First-principles data

Q: What does r2SCAN+D3(BJ) give for Mo$_2$SnSe$_6$ (Cm, no. 8) (-0.8% biaxial strain in the (001) plane)?
A: The DOS within ~0.2 eV of E$_F$ is 0.281 states/eV per atom, the elastic strain energy is 0.976 meV per atom and the mean biaxial stress (tension positive) is -0.735 GPa.

Task: estimate the DFT (LDA) result for ordered MoS$_{0.5}$Se$_{1.5}$ (Pm, no. 6) (on the lattice of Hf2SSe3).
Answer: DOS within ~0.2 eV of E$_F$ 0.732 states/eV per atom

Task: estimate the r2SCAN+D3(BJ) result for Ga4NAs3 (P3m1) (on the lattice of Ga4NP3).
Answer: DOS within ~0.2 eV of E$_F$ 0.050 states/eV per atom

Task: estimate the DFT (r2SCAN) result for Mg$_3$Y$_4$Ag (P4/mmm, no. 123) (-1.5% biaxial strain in the (110) plane).
Answer: DOS within ~0.2 eV of E$_F$ 0.957 states/eV per atom, elastic strain energy 3.937 meV per atom and mean biaxial stress (tension positive) -1.664 GPa

Q: What does optPBE-vdW give for TaFeGa5 (P4/mmm) (-2.25% biaxial strain in the (001) plane) (remark: doubtful: the k-mesh, or the interpolation on it, may be too coarse)?
A: The DOS within ~0.2 eV of E$_F$ is 0.441 states/eV per atom.

Q: What does DFT (LDA) give for RbLiCoSe$_2$ (I$\bar{4}$m2, no. 119) (remark: not the ground state)?
A: The DOS within ~0.2 eV of E$_F$ is 0.736 states/eV per atom, the DOS spin polarization near E$_F$ is -41.35 % and the maximum spin magnetic moment on a single atom is 1.836 μB.

Q: What does DFT (r2SCAN) give for RhCo6Pt (P4/mmm) (-4.5% biaxial strain in the (100) plane, other dimensions held)?
A: The DOS within ~0.2 eV of E$_F$ is 0.839 states/eV per atom, the DOS spin polarization near E$_F$ is -63.58 % and the maximum spin magnetic moment on a single atom is 1.934 μB.

Task: estimate the DFT (r2SCAN) result for CaAuSb (P6$_3$mc, no. 186) (+0.8% biaxial strain in the (10-10) plane) (remark: doubtful: the k-mesh, or the interpolation on it, may be too coarse).
Answer: DOS within ~0.2 eV of E$_F$ 0.052 states/eV per atom

Q: What does DFT-PBEsol give for TaRuCoGa (F$\bar{4}$3m, no. 216) (+2% biaxial strain in the (111) plane, other dimensions held)?
A: The DOS within ~0.2 eV of E$_F$ is 0.505 states/eV per atom, the mean magnitude of the group velocity on the Fermi surface is 2.778 10⁵ m/s, the DOS spin polarization near E$_F$ is 64.33 %, the maximum spin magnetic moment on a single atom is 0.832 μB, the magnetocrystalline anisotropy per atom (positive favours an easy axis over an easy plane) is 0.010 meV per atom and the magnetocrystalline anisotropy energy density (positive for an easy axis) is 0.118 MJ/m³.

Task: estimate the DFT-PBEsol result for V$_5$Se$_4$ (I4/m, no. 87) (+1.5% uniaxial strain along [100]).
Answer: DOS within ~0.2 eV of E$_F$ 0.707 states/eV per atom, elastic strain energy 1.217 meV per atom and stress along the uniaxial loading direction (positive for tension) 1.884 GPa

Q: What does DFT (LDA) give for MnAl (Pm$\bar{3}$m, no. 221)?
A: The DOS within ~0.2 eV of E$_F$ is 1.080 states/eV per atom, the mean magnitude of the group velocity on the Fermi surface is 2.770 10⁵ m/s, the DOS spin polarization near E$_F$ is -82.46 % and the maximum spin magnetic moment on a single atom is 1.677 μB.
Experiment gives MnAl (τ, P4/mmm) an ordered moment of 1.94 μB (for Mn).

Task: estimate the hybrid DFT (HSE06) result for Pd$_5$Cu (P$\bar{6}$2m, no. 189).
Answer: DOS within ~0.2 eV of E$_F$ 1.244 states/eV per atom

Task: estimate the v2-sregTM result for ordered Al$_{0.5}$Ga$_{0.5}$Te (P4/nmm, no. 129) (-1.5% biaxial strain in the (001) plane) (remark: doubtful: the k-mesh, or the interpolation on it, may be too coarse).
Answer: DOS within ~0.2 eV of E$_F$ 0.449 states/eV per atom

Task: estimate the DFT (LDA) result for HfTaF6 (Fm-3m) (remark: doubtful: a missing or small moment may come from starting with too little spin, or none).
Answer: DOS within ~0.2 eV of E$_F$ 1.056 states/eV per atom

Q: What does DFT (r2SCAN) give for Ta$_2$RuPt (Cmmm, no. 65) (+0.8% uniaxial strain along [001])?
A: The DOS within ~0.2 eV of E$_F$ is 0.503 states/eV per atom, the elastic strain energy is 0.620 meV per atom and the stress along the uniaxial loading direction (positive for tension) is 1.591 GPa.

Task: estimate the PBEsol+SOC result for PdNi$_3$Ge$_2$ (P4mm, no. 99).
Answer: DOS within ~0.2 eV of E$_F$ 0.210 states/eV per atom

Q: What does AM05 give for RuNi$_5$Cu$_2$ (P$\bar{6}$m2, no. 187)?
A: The DOS within ~0.2 eV of E$_F$ is 1.684 states/eV per atom, the DOS spin polarization near E$_F$ is -63.57 % and the maximum spin magnetic moment on a single atom is 0.642 μB.

Task: estimate the sX-LDA result for Au2Al3 (P-3m1).
Answer: DOS within ~0.2 eV of E$_F$ 0.268 states/eV per atom

Task: estimate the r2SCAN+D3(BJ) result for VMoS$_2$Te$_2$ (R3m, no. 160).
Answer: DOS within ~0.2 eV of E$_F$ 0.199 states/eV per atom, DOS spin polarization near E$_F$ 9.50 % and maximum spin magnetic moment on a single atom 1.074 μB

Task: estimate the DFT-PBEsol result for Ti$_2$Fe$_7$ (Fmmm, no. 69).
Answer: DOS within ~0.2 eV of E$_F$ 1.172 states/eV per atom, DOS spin polarization near E$_F$ 5.46 % and maximum spin magnetic moment on a single atom 1.844 μB

Q: What does DFT-PBEsol give for Sr$_2$Au$_3$AlGe$_4$ (P$\bar{4}$m2, no. 115) (+1.6% uniaxial strain along [001], other dimensions held)?
A: The DOS within ~0.2 eV of E$_F$ is 0.307 states/eV per atom, the elastic strain energy is 1.759 meV per atom and the stress along the uniaxial loading direction (positive for tension) is 1.830 GPa.

Q: What does hybrid DFT (HSE06) give for SrAu$_2$Ga$_2$ (P4/nmm, no. 129) (at 3 GPa)?
A: The DOS within ~0.2 eV of E$_F$ is 0.364 states/eV per atom.

Q: What does DFT (LDA) give for perovskite SrVO$_3$?
A: The DOS within ~0.2 eV of E$_F$ is 0.322 states/eV per atom.

Task: estimate the MS-PBEl result for Co$_3$As (Pm$\bar{3}$n, no. 223).
Answer: DOS within ~0.2 eV of E$_F$ 0.713 states/eV per atom, DOS spin polarization near E$_F$ -69.04 % and maximum spin magnetic moment on a single atom 1.602 μB

Q: What does DFT (r2SCAN) give for La$_2$Ni$_3$MnSi$_4$ (P$\bar{4}$m2, no. 115) (on the lattice of La2Ni3MnGe4)?
A: The DOS within ~0.2 eV of E$_F$ is 0.546 states/eV per atom, the Hill-averaged shear modulus G$_H$ is 55.08 GPa, the E$_{VRH}$ is 136.5 GPa, the c$_{11}$ is 165.3 GPa, the c$_{12}$ is 34.33 GPa and the c$_{13}$ is 61.52 GPa.

Q: What does DFT-PBEsol give for Ba$_2$PtCuSb$_2$ (P$\bar{6}$m2, no. 187) (+3% biaxial strain in the (0001) plane)?
A: The DOS within ~0.2 eV of E$_F$ is 0.560 states/eV per atom, the elastic strain energy is 23.26 meV per atom and the mean biaxial stress (tension positive) is 4.085 GPa.

Q: What does optB86b-vdW give for Fe$_3$Co$_4$Mn$_3$ (P3m1, no. 156) (on the lattice of Fe3Co4Pd3)?
A: The DOS within ~0.2 eV of E$_F$ is 1.507 states/eV per atom, the DOS spin polarization near E$_F$ is -51.03 % and the maximum spin magnetic moment on a single atom is 3.120 μB.

Q: What does r2SCAN-L give for Cu$_3$Ni$_3$Sn$_2$ (Pm, no. 6) (+2.4% biaxial strain in the (010) plane)?
A: The DOS within ~0.2 eV of E$_F$ is 0.513 states/eV per atom.

Q: What does OFR2 give for UCo$_2$Ge$_2$ (I4/mmm, no. 139) (+1.6% biaxial strain in the (001) plane) (remark: doubtful: the run may have ended in a false, metastable or unconverged electronic or spin state)?
A: The DOS within ~0.2 eV of E$_F$ is 0.800 states/eV per atom, the DOS spin polarization near E$_F$ is 17.84 % and the maximum spin magnetic moment on a single atom is 2.000 μB.

Task: estimate the HLE17 result for RbRuTe$_2$ (C2/c, no. 15) (at 1.5 GPa).
Answer: DOS within ~0.2 eV of E$_F$ 0.675 states/eV per atom

Q: What does DFT (r2SCAN) give for L12 PdCu3 (Pm-3m) (+2% uniaxial strain along [001], other dimensions held)?
A: The DOS within ~0.2 eV of E$_F$ is 0.364 states/eV per atom, the mean magnitude of the group velocity on the Fermi surface is 7.278 10⁵ m/s, the elastic strain energy is 2.960 meV per atom and the stress along the uniaxial loading direction (positive for tension) is 4.150 GPa.

Q: What does hybrid DFT (HSE06) give for CoReAs2 (P63/mmc)?
A: The DOS within ~0.2 eV of E$_F$ is 0.373 states/eV per atom, the Hill-averaged shear modulus G$_H$ is 67.24 GPa, the E$_{VRH}$ is 181.6 GPa, the c$_{11}$ is 239.1 GPa, the c$_{12}$ is 177.1 GPa and the c$_{13}$ is 175.0 GPa.